Computed values

[r2SCAN] orthorhombic La2GeNbN5 (Cmc21): electrons per atom (filled shells, La 5d) = 1.3, band centre from the valence band top (filled shells, La 5d) = -2.40 eV, electrons per atom (filled shells, La 4f) = 0.2, band centre from the valence band top (filled shells, La 4f) = -1.53 eV, electrons per atom (filled shells, Ge 4s) = 0.9, band centre from the valence band top (filled shells, Ge 4s) = -9.40 eV
[r2SCAN] tetragonal Pt6PdIr (P4/mmm): electrons per atom (filled shells, Ir 5d) = 7.9, band centre from the Fermi level (filled shells, Ir 5d) = -3.30 eV, electrons per atom (filled shells, Pd 4d) = 9.2, band centre from the Fermi level (filled shells, Pd 4d) = -2.86 eV, electrons per atom (filled shells, Pt 5d) = 8.9, band centre from the Fermi level (filled shells, Pt 5d) = -3.55 eV
[r2SCAN] orthorhombic Ga3PdLa2 (Fmmm): electrons per atom (filled shells, Ga 4s) = 1.1, band centre from the Fermi level (filled shells, Ga 4s) = -6.31 eV, electrons per atom (filled shells, Ga 4p) = 2.2, band centre from the Fermi level (filled shells, Ga 4p) = -2.03 eV
[r2SCAN] rhombohedral Pd6La2As (R-3m): electrons per atom (filled shells, La 5d) = 2.0, band centre from the Fermi level (filled shells, La 5d) = -3.13 eV, electrons per atom (filled shells, La 4f) = 0.2, band centre from the Fermi level (filled shells, La 4f) = -2.65 eV, electrons per atom (filled shells, Pd 4d) = 9.3, band centre from the Fermi level (filled shells, Pd 4d) = -3.23 eV
[r2SCAN+U] triclinic Ni2Mn3WP6O24 (P1): electrons per atom (filled shells, Ni 3d) = 8.2, band centre from the valence band top (filled shells, Ni 3d) = -4.66 eV, electrons per atom (filled shells, Mn 3d) = 4.9, band centre from the valence band top (filled shells, Mn 3d) = -3.63 eV, electrons per atom (filled shells, W 5d) = 3.0, band centre from the valence band top (filled shells, W 5d) = -7.42 eV
[r2SCAN] orthorhombic SrBa3O4 (Cmmm): electrons per atom (filled shells, Ba 5p) = 5.9, band centre from the valence band top (filled shells, Ba 5p) = -11.04 eV, electrons per atom (filled shells, O 2p) = 5.4, band centre from the valence band top (filled shells, O 2p) = -1.03 eV
[r2SCAN] rhombohedral Au2SbAs (R-3m): electrons per atom (filled shells, Au 5d) = 9.6, band centre from the Fermi level (filled shells, Au 5d) = -4.85 eV, electrons per atom (filled shells, Sb 5s) = 1.9, band centre from the Fermi level (filled shells, Sb 5s) = -9.35 eV, electrons per atom (filled shells, Sb 5p) = 3.2, band centre from the Fermi level (filled shells, Sb 5p) = -3.69 eV
[r2SCAN] VNi14Ga (P4/mmm): electrons per atom (filled shells, Ga 4p) = 2.7, band centre from the Fermi level (filled shells, Ga 4p) = -4.56 eV
[r2SCAN+rVV10] triclinic C16H18CdN12O2S2 (P-1): electrons per atom (filled shells, Cd 4d) = 10, band centre from the valence band top (filled shells, Cd 4d) = -7.01 eV, electrons per atom (filled shells, C 2p) = 2.5, band centre from the valence band top (filled shells, C 2p) = -5.41 eV, electrons per atom (filled shells, O 2p) = 5.0, band centre from the valence band top (filled shells, O 2p) = -5.02 eV
[r2SCAN] NdMoO4Cl (Pbam): electrons per atom (filled shells, Cl 3p) = 5.5, band centre from the valence band top (filled shells, Cl 3p) = -1.19 eV
[r2SCAN+rVV10] monoclinic silicon ditelluride (SiTe2) (P21/c): electrons per atom (filled shells, Si 3p) = 2.5, electrons per atom (filled shells, Te 5s) = 1.8, band centre from the valence band top (filled shells, Te 5s) = -10.85 eV, electrons per atom (filled shells, Te 5p) = 4.2, band centre from the valence band top (filled shells, Te 5p) = -2.49 eV
[r2SCAN+rVV10] monoclinic C6H18F4GeP2 (P21/c): electrons per atom (filled shells, Ge 4s) = 0.8, band centre from the valence band top (filled shells, Ge 4s) = -7.25 eV, electrons per atom (filled shells, Ge 4p) = 1.2, band centre from the valence band top (filled shells, Ge 4p) = -3.82 eV, electrons per atom (filled shells, C 2p) = 3.5, band centre from the valence band top (filled shells, C 2p) = -3.94 eV